DFT results

Al2O3 in non-crystalline form, one Ne atom by PBE0-D3(BJ) on r²SCAN+rVV10 geometries (remark: not checked against measurements; a learned potential made the glass) => permeation energy barrier ΔE_perm (top of the easiest pathway through the glass, with the free gas as zero), median value for 5 cells 2.96 eV, median diffusion barrier over 5 cells (highest point on the lowest-barrier path through the glass, relative to the lowest-energy site) 2.57 eV
Y-doped polar orthorhombic (Pca2_1) HfO2 with Y on 6.25% of cation sites, compensating vacancies on 1.56% and uncompensated vacancies on 1.56% of the O sites, stress-free, one quasi-random Hf30Y2O62 cell, single domain, axis 1 the long one and 3 along the polarization as counted from fluorite by r²SCAN (remark: not checked against measurements) => C11 362 GPa, C22 388 GPa, C33 385 GPa, C23 128 GPa, C13 110 GPa, C12 143 GPa
clean TiN(100), reaction [C6H6N]* + Zr(NMe2)4 → NMe2* + [C6H6N]Zr(NMe2)3* (Zr(NMe2)4 = tetrakis(dimethylamido)zirconium) at a full inhibitor layer of aniline (bound by aniline → C6H6N* + ½ H2; 4.5 per nm²), less one molecule per cell,, 1.78 nm² cell, gas at 10 Pa by transition-state theory on rev-vdW-DF2//r²SCAN+rVV10 (remark: not checked against measurements; an unconfirmed saddle; with estimated vibrations) => Arrhenius activation energy at 250 °C, relative to the adsorbed state 1.61 eV, base-10 logarithm of the unimolecular rate constant from the adsorbed state in s⁻¹ at 250 °C -8.1, log10 of the one-way (forward) rate per site in s⁻¹ at 250 °C, with no reverse reaction -17.7
gas-phase reaction Hf(NMe2)3(NEt2) → Hf(NHEt)(NMe2)3 + C2H4 by transition-state theory on CCSD(T)//PBE0-D3(BJ) (remark: not checked against measurements) => log10 k∞ (s⁻¹) at 200 °C -17.4, log10 k∞ (s⁻¹) at 300 °C -12.0, log10 k∞ (s⁻¹) at 400 °C -8.2
F-43m SiGe host with bismuth incorporated at 1.56% of the germanium lattice positions (3.7×10²⁰ cm⁻³), ordered alloy, periodic array of neutral dopants, at the undoped r2SCAN lattice, no spin-orbit coupling by HSE06 on r²SCAN geometries (remark: not checked against measurements) => dopant scattering strength for electrons 0.04 eV from the band edge at scattering vector 0.57 Å⁻¹, as rms matrix element times cell volume 34 eV Å³
w-AlN:Lu with Lu at 33.3% of cation sites, (0001) film at 0% biaxial strain, one quasi-random Al32Lu16N48 cell, single domain by DFT-LDA (remark: not checked against measurements) => C11 283 GPa, C12 145 GPa, C13 134 GPa, C33 217 GPa, C44 88 GPa
α-quartz SiO2(0001) with a geminal silanol density of 9.7 nm⁻², etch step (*O)2SiF2 + Cl2(g) → (*O)SiClF2 + *OCl (Cl2 breaking the Si-O back bond), 1.44 nm² cell by r²SCAN+rVV10 => Si-Cl distance at the transition state (a bond that the reaction forms) 2.78 Å, O-Cl distance at the transition state (a bond that the reaction forms) 1.82 Å, TS bond distance of the Cl–Cl bond cleaved in the reaction 2.35 Å, silicon–oxygen separation in the transition state for the bond that breaks 2.93 Å
tetragonal HfO2 (P42/nmc) doped with nitrogen on 3.12% of the anion sites, charge-balanced by oxygen vacancies on 1.56% of the O sites, stress-free, Hf32O61N2 cell by r²SCAN+rVV10 (remark: not checked against measurements; the tetragonal cell is distorted, and is tetragonal only on average; the atoms moved further after the cell was relaxed, which leaves some stress) => VRH bulk modulus 171 GPa, G_VRH 59 GPa
sinoite (Si2N2O), F–vacancy complex (F_O–V_Si), charge -1, spin 1, about C1 symmetry, nucleus: Si with 1 O at 1.62 Å and 3 N at 1.68 to 1.74 Å, 1.68 Å from the atom with the most spin by r²SCAN on HSE06 geometries (remark: the isotropic part lacks core polarization) => ²⁹Si isotropic hyperfine coupling constant 16.3 MHz, b(²⁹Si) (A∥ = a + 2b) -1.17 MHz
am-InGaZnO4, O atom (bonded to 2 In, 1 Ga and 1 Zn at 1.89 to 2.37 Å), defect-free, quenched sample 7 by LAK on r²SCAN geometries (remark: such values missed their lab check; a learned potential made the glass) => electric quadrupole coupling constant C_Q of the O-17 nucleus -2.49 MHz
B at the Σ3(112)[1-10] symmetric tilt GB in fcc Rh, interstitial, 1.41 solute atoms per nm² by LAK + Landauer transport (remark: the same calculation in r2SCAN missed its lab check on pure metals' clean boundaries; may not be converged) => impurity-induced excess boundary resistance (resistance × area) -0.001 fΩ m², AR 0.346 fΩ m², mean reflection coefficient for electrons 44.7 %, Landauer conductance divided by cross-sectional area 1.291 ×10¹⁵ S/m²
clean (001) face of TiSi2 in the C54 structure, surface Ti atom (bonded to 7 Si, and to Ga and C of the adsorbate; level with the adsorbate-free surface's top heavy atom) beside reacted GaMe3 (split into C2H6Ga (on Si and Ti) and CH3 (on Si and Ti)), coverage 0.64 per nm² by r²SCAN+rVV10 (remark: the thin slab distorts; the surface is metastable, as it has a lower form; other products may be lower) => distance from Ti to its nearest bonded Si neighbour 2.54 Å, maximum Ti–Si bond length 2.90 Å, Ti–Ga bond length to the adsorbate 2.74 Å, Ti–C bond length to the adsorbate 2.74 Å